{"compound": "Nb4W2Mo3(11-20) slab", "space_group": "P-3m1, no. 164", "method": "r²SCAN", "vacuum work function [eV]": 4.55}
{"compound": "Nb4As3", "space_group": "Cmcm", "method": "r²SCAN+rVV10, from the Fermi surface", "average plasma frequency [eV]": 2.48}
{"compound": "Ca4TeS3(100) slab", "space_group": "Pm-3m, no. 221", "method": "r²SCAN", "surface energy γ [J/m2]": 0.35}
{"compound": "PdV2O6", "space_group": "P-1, no. 2", "system": "temperature: 300", "method": "HSE06", "maximum directional lattice thermal conductivity κ_lat at room temperature (BTE with HSE06 force constants) [W/m·K]": 6.32, "isotopically pure mean κ_L at room temperature (HSE06, BTE) [W/m·K]": 5.34, "relative contribution of four-phonon processes to the scattering of heat-carrying modes at room temperature, from the Boltzmann transport equation with HSE06 [%]": 18.0, "Λ_50 at room temperature (phonon BTE, HSE06) [nm]": 9.7, "aa component of the lattice thermal conductivity tensor at room temperature (phonon Boltzmann equation, DFT-HSE06) [W/m·K]": 4.71, "b-axis lattice thermal conductivity at room temperature (HSE06, phonon BTE) [W/m·K]": 5.10}
{"compound": "cubic CaHfF6", "method": "HSE06", "calculated bandgap energy [eV]": 9.53}
{"compound": "GaSI", "space_group": "I4_1/a, no. 88", "method": "r²SCAN+rVV10", "crystal density [g/cc]": 4.13, "E_compound − E_competing phases [meV atom⁻¹]": -26, "cohesive energy of the solid [eV/atom]": 3.24, "observed": "GaSI (phase not stated): density = 3.74 g/cm³"}
{"compound": "Sc2RuIn", "space_group": "Fm-3m, no. 225", "system": "spin-orbit: if heavy", "method": "r²SCAN with the coupling to phonons", "electronic heat capacity coefficient calculated with r2SCAN, after any correction for spin-orbit interaction [mJ/(mol K²)]": 6.63}
{"compound": "LuWN2", "space_group": "P-1", "system": "temperature: 300, grain: 20", "method": "r²SCAN+rVV10", "max. principal κ_L (300 K, BTE, r2SCAN) [W/m·K]": 18.09, "directionally averaged lattice thermal conductivity κ_l at room temperature for a monoisotopic composition (Peierls–Boltzmann equation, r2SCAN) [W/m·K]": 16.11, "four-phonon scattering rate of heat-carrying phonons normalized to their total rate at room temperature (Boltzmann equation, r2SCAN functional) [%]": 4.3, "r2SCAN BTE mean free path Λ_50 at 50% thermal conductivity accumulation at room temperature [nm]": 56.8, "aa component of the lattice thermal conductivity tensor at room temperature (BTE with r2SCAN force constants) [W/m·K]": 17.97, "κ_L along b at room temperature (r2SCAN, phonon BTE) [W/m·K]": 16.48}
{"compound": "MnFe5Al6", "space_group": "C2/m, no. 12", "system": "double counting: fixed, bands: r2scan, kelvin: 600", "method": "r²SCAN+DMFT at 600 K with a fixed double counting, paramagnetic, with an assumed rate for phonons", "remark": "with mostly assumed scattering", "DMFT resistivity at 600 K [micro-ohm cm]": 61, "paramagnetic-state thermoelectric power at 600 K from dynamical mean-field theory [μV K⁻¹]": 4}
{"compound": "K5Bi2Sb2", "space_group": "C2/m, no. 12", "method": "r²SCAN+rVV10", "formation energy per atom [eV/atom]": -0.52}
{"compound": "Ca3FeSi2O8", "space_group": "Pmc2_1, no. 26", "method": "r²SCAN+U", "mean atomic volume [A^3/atom]": 12.9}
{"compound": "LaMoO4", "space_group": "P21/c", "system": "temperature: 300, grain: 20", "method": "Boltzmann equation in the hybrid HSE06", "mean phonon thermal conductivity at room temperature from Boltzmann transport with the HSE06 hybrid functional [W/m·K]": 2.08, "min. principal κ_L (300 K, BTE, HSE06) [W/m·K]": 1.89, "κ_L,max/κ_L,min at room temperature (HSE06, BTE)": 1.28, "mean frequency-normalised phonon linewidth at room temperature from HSE06 Boltzmann transport [%]": 3.22, "κ_C/(κ_P + κ_C) at room temperature (phonon BTE, HSE06) [%]": 21.54, "isotropically averaged κ_ph for 20 nm grains at room temperature at the HSE06 level [W/m·K]": 1.55}
{"compound": "zirconium nitride fluoride", "space_group": "P2_1/c, no. 14", "method": "r²SCAN+rVV10", "mean atomic volume [A^3/atom]": 12.6}
{"compound": "Ti3Nb3Sn2", "space_group": "R32, no. 155", "method": "r²SCAN", "mean atomic volume [A^3/atom]": 18.3}
{"compound": "Na3Ga3Te2O12", "space_group": "Ia-3d, no. 230", "method": "r²SCANh", "remark": "without LO-TO splitting", "highest Γ-point phonon frequency [1/cm]": 862}
{"compound": "Hg4Se3S", "space_group": "P3221", "method": "r²SCAN", "bulk elastic modulus [GPa]": 16}